DFT results

Within rev-vdW-DF2, the reaction 5 MoH2Cp2(g) + Si3H8(g) → Mo5Si3(s) + 10 CpH(g) + 4 H2(g) (remark: this method missed its lab check, putting depositions too far uphill) is found to have a reaction energy from total electronic energies of -2.77 eV, a ΔG at 200 °C with each gas at 1 bar of -8.19 eV, a ΔG at 300 °C with each gas at 1 bar of -9.36 eV and a ΔG at 400 °C with each gas at 1 bar of -10.50 eV.
Within hybrid DFT (HSE06), V_O near the Al2O3/GaAs(001) interface (Ga-terminated GaAs) (4.7 Å into the amorphous Al2O3 from interface 2, the lower cation-terminated (001) face of GaAs against Al2O3, at a site bonded to 4 Al) (remark: one site in one model; includes a wider rearrangement of the stack; not converged with the cell's size; a lower structure may be missing; this method missed its lab check) is found to have an energy of the +2/0 transition level relative to the valence-band edge of GaAs of 1.25 eV, an EC − Et (+2/0, GaAs) of 0.00 eV, a (+2/0) charge transition level above the a-Al2O3 VBM of 3.98 eV and an EC − Et (+2/0, a-Al2O3) of 1.45 eV.
the reaction Al(CH3)2Cl* → Al(CH3)2* + Cl* on Al-terminated Al3Ti(110) precovered with 17.1 Al per nm² (1.4 nm² cell) was studied in RPBE//rev-vdW-DF2 (remark: the clean surface's value is doubtful), where its transition-state destabilization relative to the clean surface, both energies referenced to the gas (positive = less stable) equals 0.35 eV.
Within r²SCAN+rVV10, the band of the Si-O stretch of O bonded to Hf and Si (mixed with the Hf-O stretch of O bonded to Hf and Si; one mode per cell) at the reacting site after the step O-H* + HfCl4 → O-HfCl3* + HCl on α-cristobalite SiO2(101) with 2.4 OSiMe3 and 2.4 OH per nm² (1.6 nm² cell) (remark: one of several forms of this termination; the product may have lower forms) is found to have an average length of the stretching bonds of 1.631 Å, an interatomic force constant along the bond axis, from the Cartesian Hessian of 22.5 eV/Å² and a band composition (share of the assigned motion) of 72 %.
Within RPBE//r²SCAN+rVV10, the reaction O-TiF3* + H2O → O-TiF2(OH)* + HF (co-reactant's ligand exchange; following O-H* + TiF4 → O-TiF3* + HF; the grafted Ti is bonded to one O and one OH of the surface) on hydroxylated (001) surface of anatase TiO2, bearing 4.7 terminal OH groups per square nanometre (1.28 nm² cell) (remark: r2SCAN+rVV10 missed its lab check on barriers) is found to have a ΔE‡ (from the adsorbed state) of 0.75 eV, an ETS − E(separated reactants) of 0.60 eV, an activation energy of the reverse reaction starting from the adsorbed products of 0.27 eV and a maximum uphill energy along the full pathway through desorption, from any state to any later one of 0.75 eV.
Within PBEsol on r²SCAN geometries, Rh interstitial in a-ZrSiO4 (charge +2, Fermi level at mid-gap, mean over cells' lowest sites) (remark: not checked against measurements; a learned potential made the glass) is found to have an E_sol (ref. bulk Rh) of 2.87 eV and a solution energy referenced to the isolated Rh atom of -3.80 eV.
Within HISS, Ga on Hf's site near the interface of amorphous HfO2 on amorphous InGaZn4O7 (6.0 Å into the amorphous HfO2 from interface 2, at a site bonded to 6 O) (remark: one site in one model; shallow levels aren't counted) is found to have a lowest-formation-energy charge state with the Fermi level at the valence band edge of amorphous InGaZn4O7 of 3 e and a stable charge state at the CBM of amorphous InGaZn4O7 of -1 e.
Within DFT (r2SCAN), Ni migration by the vacancy mechanism in CaF2 (Fm-3m) (path: the lowest for long-range travel, on Ca's site, paired with a vacancy of Ca, charge -2) (remark: a rival form or path lies close; the supercell may bias an open shell's anisotropy; not checked against measurements) is found to have an energy barrier to migration with the cell volume changed hydrostatically by -1.5% of 1.665 eV, an energy barrier to migration with the cell volume changed hydrostatically by +1.5% of 1.485 eV, a migration energy at -2% biaxial strain in the (001) plane for the most favorable orientation of 1.561 eV, a migration energy at +2% biaxial strain in the (001) plane for the most favorable orientation of 1.320 eV, a diffusion barrier for the most favourable orientation under uniaxial [110] loading, strain -1% of 1.534 eV and a diffusion barrier for the most favourable orientation under uniaxial [110] loading, strain +1% of 1.532 eV.
CF2CCHCCF* → CCCHCCF2* + F* on Al/Cu-terminated θ-CuAl2(101) was studied in RPBE//rev-vdW-DF2 (remark: the surface itself rearranges), where its forward activation barrier from the adsorbed reactant equals 0.76 eV and its apparent activation barrier, referenced to the gas-phase reactant equals -1.75 eV.
oxygen vacancy in amorphous indium–silicon oxide (In:Si atomic ratio 14:1) (mean over sites) was studied in r²SCAN + transition-state theory (remark: a learned potential made the glass; not checked against measurements; leaves out hops that are too fast for the theory, which lowers the mean), where its log10 rate constant (s⁻¹) at 100 °C for the lowest-barrier vacancy migration step, q = +2 equals 4.3, its log10 rate constant (s⁻¹) at 250 °C for the lowest-barrier vacancy migration step, q = +2 equals 6.7 and its log10 rate constant (s⁻¹) at 400 °C for the lowest-barrier vacancy migration step, q = +2 equals 8.0.
The W primary knock-on atom (PKA) in tungsten(IV) selenide (2H polytype, bonded to 6 Se, 150-atom cell at 0 K, at r2SCAN+rVV10's lattice, kicked along [-1 0.5 0.5 0.29], 24° from pointing at a bonded neighbour, on a line that passes 1.0 Å from the Se atom 2.3 Å ahead, one trajectory after a recoil of 35.7 eV) was studied in r²SCAN molecular dynamics, where its PKA displacement magnitude Δr(t = 95.71 fs) equals 3.13 Å, its PKA displacement magnitude Δr(t = 144.13 fs) equals 3.94 Å, its PKA displacement magnitude Δr(t = 210.34 fs) equals 4.49 Å, its PKA displacement magnitude Δr(t = 314.38 fs) equals 5.03 Å, its PKA displacement magnitude Δr(t = 471.88 fs) equals 5.82 Å and its PKA displacement magnitude Δr(t = 704.38 fs) equals 5.68 Å.
An O atom (bonded to 2 Ga and 1 Zn; 2.54 Å from the defect) at an O vacancy with one H 3.5 Å away (charge -1; as H on metal; the missing O was bonded to 2 Ga and 1 Zn; the metals nearest to the vacant site are Ga at 1.3 Å, Ga at 1.8 Å, Zn at 2.1 Å, Ga at 3.2 Å and Ga at 3.5 Å) in amorphous Ga-Zn oxide (Ga:Zn = 2:1) was studied in DFT (r2SCAN) (remark: such values missed their lab check; a learned potential made the glass; metals trap two of the electrons), where its ¹⁷O quadrupolar coupling constant C_Q equals 4.22 MHz and its ηQ equals 0.69.
Within RPBE//r²SCAN+rVV10, the reaction Fe* + WF6(g) → [1 W in Fe's place, with 3 F adsorbed]* + FeF3(g) at a top Fe atom (originally bonded to 5 O) on bare (01-12) face of alpha-phase Fe2O3 (1.35 nm² cell) (remark: not checked against measurements; a structure isn't fully relaxed) is found to have a ΔE of the conversion reaction of -0.05 eV.
Within ωB97X-D3(BJ), the reactant complex (RC) for the ligand-exchange reaction WH2Cl3 + BH3 → WH3Cl2 + BH2Cl in the gas phase (doublet) (remark: a structure keeps a stray imaginary mode) is found to have a S_rel (298 K, 1 bar, separated reactants as zero) of -170.6 J/(mol K).
Within LAK on r²SCAN geometries, an O atom (bonded to 1 In and 2 Zn; 3.08 Å from the defect) at an O vacancy (charge 0; the missing O was bonded to 1 In and 2 Zn; nearest metals Zn at 1.7 Å, In at 1.8 Å, Zn at 2.3 Å, Zn at 3.4 Å and Zn at 3.5 Å) in a-In-Zn-O (cation ratio In:Zn = 1:1) (remark: such values missed their lab check; a learned potential made the glass; the structure isn't a minimum in HSE06) is found to have a ¹⁷O quadrupolar coupling constant C_Q of 4.45 MHz.
an O vacancy near the interface of SiO2 on Si0.5Ge0.5(001) strained to Si (0.9 Å into the Si0.5Ge0.5 from interface 1, total charge 0, reaction: Si-Si + HF → Si-F + H-Si) was studied in r²SCAN+rVV10 (remark: one path at one site in one model; not checked against measurements), where its apparent reaction barrier measured from the isolated neutral site and gaseous HF equals 0.57 eV and its final-state energy, EFS, with the bare neutral site and HF in the gas phase as the energy zero equals -1.83 eV.
Within DFT (LDA), PtSSe (Se-Pt-S from the top) on PtSe2 in the AbC AbC stacking (sites lettered from the bottom, anions in capitals, strained to a common lattice) (remark: not checked against measurements) is found to have a VBM relative to the vacuum level above of -4.693 eV and a CBM vs. vacuum (top surface) of -4.512 eV.
A substitutional Au impurity at the Nb site in ferroelectric lithium metaniobate was studied in r²SCAN with HSE06 band edges (remark: spin-orbit coupling matters here, and is left out; less sure for a partly filled d or f shell; a charge may not be stable; the host's gap is unsure), where its (-2/-3) charge transition level above the VBM equals 3.40 eV, its (-2/-3) charge transition level below the CBM equals 1.63 eV, its (-3/-4) charge transition level above the VBM equals 3.60 eV and its (-3/-4) charge transition level below the CBM equals 1.43 eV.
Within DFT-PBEsol, manganese substituting for cobalt at the coincidence interface between Si-terminated CoSi2(111) and Ru(0001) (one solute atom per 0.86 nm², matched at 7:13 surface cells, rotated by 5.2°, Ru strained by 2% and 2%) (remark: the same calculation in r2SCAN missed its lab check; an idealized interface, with no sites tried inside the Ru; the conductor would break within itself first) is found to have a change in Griffith work of interfacial separation per solute atom (Rice-Wang, negative if embrittling), solute on the ruthenium fracture surface of 1.87 eV.
A complex of a substitutional Ga impurity at the Si site and a substitutional O impurity at the C site in 4H-carborundum (No. 186) (in its lowest form at each charge) was studied in DFT (r2SCAN) (remark: not checked against measurements), where its relaxation volume of the defect with charge 0 equals 5.1 Å^3, its slope of the defect formation energy versus biaxial strain in the (001) plane (tensile positive) for charge state 0 equals -149 meV/%, its dE_f/dε for uniaxial stress ∥ [100] (ε > 0 in tension, q = 0, min. over orientations) equals -103 meV/% and its strain derivative of the defect formation energy for uniaxial stress along [100] (tensile strain positive), charge state 0, maximum over defect orientations equals -23 meV/%.
Within PBE0-D3(BJ) on r²SCAN+rVV10 geometries, one Ne atom in amorphous-phase Al3O3N (remark: not checked against measurements; a learned potential made the glass) is found to have an incorporation energy at the lowest-energy site (relative to the isolated gas species, negative if bound, median of 5 supercells) of 0.77 eV.
Within HSE06 ΔSCF on r²SCAN+rVV10 geometries, a surface Al atom (bonded to 4 O, and to N of the adsorbate; 1.6 Å below the adsorbate-free surface's top heavy atom) beside intact adsorbed pyridine on hydroxyl-terminated alpha-Al2O3(0001) with 5.1 terminal and 5.1 bridging OH groups per square nanometer (coverage 0.73 per nm²) (remark: a bond of the surface opens) is found to have an Al 2p3/2 binding energy shift relative to the substrate peak of 0.41 eV.
An ordered monolayer of the carboxylic acid C7H5F9O2 (R-COOH → RCOO* + ½ H2, R = 1H,1H,2H,2H-perfluorohexyl) on pristine (111) facet of Pt was studied in BEEF-vdW on rev-vdW-DF2 geometries (remark: not checked against measurements; a small difference, which magnifies errors), where its grafting energy per additional molecule between grafting densities of 2.50 and 3.00 nm⁻² (negative = favourable) equals -0.6 eV and its grafting energy per additional molecule between grafting densities of 3.00 and 3.75 nm⁻² (negative = favourable) equals -0.2 eV.
a free-standing HfO2 slab (parent phase: polar orthorhombic Pca21, orientation: (101), cation layers: 8) (polar axis c, with 1 × (O replaced by 2 Cl) on each face per 36 Å² cell) was studied in r²SCAN+rVV10 (remark: not checked against measurements; it may have no barrier to the lower form; only metastable), where its effective coordination number in cation layer 1, counted from the positively polarized surface equals 5.5, its effective coordination number in cation layer 2, counted from the positively polarized surface equals 6.0, its effective coordination number in cation layer 3, counted from the positively polarized surface equals 6.6, its effective coordination number in cation layer 4, counted from the positively polarized surface equals 6.3, its effective coordination number in cation layer 5, counted from the positively polarized surface equals 6.3 and its effective coordination number in cation layer 6, counted from the positively polarized surface equals 6.5.